Compound, Space group, Functional, Result
LuCo3O6, #62, r²SCAN, magnetic moment per atom 0.0 μ_B/atom
BaAu2GeS4, #23, r2SCAN+rVV10, magnetic moment per atom 0.0 μ_B/atom
RbNa3HF3, #221, the Bethe-Salpeter equation (on r2SCAN's bands), "lowest singlet exciton binding energy from the Bethe–Salpeter equation 1.748 eV; energy separation from S1 to the first bright excitonic state 0.000 meV; total oscillator strength of the lowest bright exciton 11.82 per nm³; f_osc (first bright exciton, optimal polarization) 11.8 per nm³; energy of the lowest singlet exciton relative to the lowest triplet 1023.7 meV"
sodium tetrachloroiodate, #12, r²SCAN, clamped-ion dielectric permittivity ε(∞) 3.36; min. optical phonon freq. -56 cm-1; max. Gamma-point phonon frequency (incl. LO/TO splitting) 310 cm-1